Simulation summary

## perovskite YTiO3 in Pnma, (100) surface
r2SCAN results
remark: on (100), N next to Ti and Y, H to O and Y
ΔE‡_diss(NH₃*, r²SCAN): 0.41 eV

## Ca2YAu3 in Cmmm, (010) surface
r2SCAN results
remark: on (010), nearest to Au and Ca
ΔE‡_diss(NH₃*, r²SCAN): 0.86 eV
r2SCAN activation energy for NH₃ dissociation from the gas phase: 0.11 eV
E_FS(NH₃ dissociation, adjacent fragments, r²SCAN): -1.28 eV
transition-state (TS) energy for NH₃ splitting at the r2SCAN level: 0.11 eV

## Al₃Fe₃Si₂ in P-1, (10-1) facet
r2SCAN results
remark: on (10−1), N next to Al, H to Fe
ΔE‡_diss(NH₃*, r²SCAN): 1.03 eV
transition-state (TS) energy for NH₃ splitting at the r2SCAN level: -0.29 eV